DFT results

Ru-doped 2H-MoSe2 (P63/mmc) with 4.17% of Mo sites substituted (6.7×10²⁰ cm⁻³), bulk layered crystal, periodic array of neutral dopants, at the undoped r2SCAN+rVV10 lattice, site symmetry mm2 by r2SCAN+rVV10 (remark: not checked against measurements; another form is close in energy, and other methods may prefer it) → average distance from Ru to its nearest neighbors 2.492 angstrom, shortest bond length around Ru 2.425 angstrom, max. Ru NN distance 2.526 angstrom, off-site displacement of the ruthenium atom 0.29 angstrom, mean NN distance dNN of the replaced atom (undoped host) 2.530 angstrom, average relative lattice constant change expected on relaxing the supercell 0.020 %